Computed values

BiRuFe2O6 [R3], at 5 GPa by RPBE (remark: not the ground state) => D(E) averaged from about 0.2 eV below to about 0.2 eV above EF 0.566 states/eV per atom, spin polarisation in the vicinity of the Fermi level -72.60 %, largest local spin magnetic moment μ_spin 3.497 μB
Hf5CN4 [R-3m] by DFT (PBE) => D(E) averaged from about 0.2 eV below to about 0.2 eV above EF 0.304 states/eV per atom
InCu7O4 [C2/m] by revTPSS => calculated E_gap 0.34 eV
NiMn2Se4 [Fd-3m], -0.75% uniaxial strain along [001] by SevenNet-0 (machine-learned potential) => strain-induced change in total energy 0.205 meV atom⁻¹, uniaxial normal stress (compression negative) -0.485 GPa
cubic CsPbF3 [Pm-3m] by MACE-MPA-0 (machine-learned potential) => lowest zone-center optical phonon frequency (negative if imaginary) -28.30 cm⁻¹
ZnGeN2 [P-6m2], at 3 GPa by PBE+D3(BJ) => avg. Fermi velocity vF 3.382 10⁵ m/s
Ag2TaNbO6 [R3], (0001) plane strained biaxially by +4.5%, remaining dimensions unchanged by DFT (PBEsol) => strain-induced change in total energy 45.97 meV atom⁻¹, average in-plane stress (σxx + σyy)/2 (tensile > 0) 12.11 GPa
CuZr [Cm] by PET-MAD-S 1.6 (machine-learned potential) => average volume per atom 17.4 Å3/atom
LiAgTaNbO6 [R3], +1% [1-100] uniaxial strain by DFT (PBEsol) (remark: doubtful) => mh* (harmonic average over directions) 1.811 m₀
Y5InN6 [P2/m] by PET-MAD-S 1.6 (machine-learned potential) => G_VRH 102.0 GPa, Hill Young's modulus EH 251.2 GPa, VRH Poisson's ratio 0.232, longitudinal wave speed cL in a polycrystal 6.870 km s⁻¹, polycrystalline transverse sound velocity 4.059 km s⁻¹, elastic Debye temperature θD 550.5 K
In5Ga2Sb7 [R3m] by AM05 (remark: doubtful) => D(E) averaged from about 0.4 eV below to about 0.4 eV above EF 0.049 states/eV per atom
Ti2SiGeO8 [Imm2], (001) plane strained biaxially by -3% by GW (G0W0 from PBE) => calculated E_gap 3.22 eV
Be12Pt [I4/mmm] by CHGNet 0.3.0 (machine-learned potential) (remark: without LO-TO splitting) => top zone-centre optical mode 670 cm⁻¹
alpha-quartz SiO2, (0001) plane strained biaxially by -2% by DFT (PBEsol) => lattice strain Δd/d0 of the (0001) planes 0.406 %
In6AlSb7 [Cm] by SCAN (remark: doubtful: it includes the strain energy of another functional's geometry) => ΔEf -0.17 eV/atom
KAuSeO6 [P312], pressurized to 8 GPa by DFT (PBE) => calculated smallest direct gap 1.592 eV
Ir2NiCuAl4 [Cmmm] by DFT (LDA) => D(E) averaged from about 0.2 eV below to about 0.2 eV above EF 0.287 states/eV per atom
Al2GeGa5 [P3m1] by DFT (PBEsol) => average volume per atom 22.0 Å3/atom
Be2YNbSi2 [P-3m1], (0001) plane strained biaxially by +1% by DFT (r2SCAN) => D(E) averaged from about 0.2 eV below to about 0.2 eV above EF 0.194 states/eV per atom
Ti3NbN4 [P4/mmm] by revPBE => D(E) averaged from about 0.2 eV below to about 0.2 eV above EF 0.437 states/eV per atom
SnSiO4 [Cmmm], -0.75% biaxial strain in the (010) plane by DFT (PBEsol) => strain-induced change in total energy 2.843 meV atom⁻¹, average in-plane stress (σxx + σyy)/2 (tensile > 0) -5.653 GPa
KAgFeO2 [Cccm] by PBE+U => ΔEf -1.11 eV/atom
anti-CdI2-type Ti2O [P-3m1], +1.5% biaxial strain in the (0001) plane, other dimensions held by DFT (PBE) => D(E) averaged from about 0.2 eV below to about 0.2 eV above EF 0.375 states/eV per atom
zinc blende Si0.5Sn0.5 by DFT (PBEsol) => calculated smallest direct gap 0.617 eV